Within MACE-MPA-0+D3(BJ) (machine-learned potential), the neutral copper vacancy (VCu) (2-fold site) in Cu4In3AlO8 (#12) (32-atom cell, μi = μi(pure element)) is found to have a defect formation energy of 0.76 eV.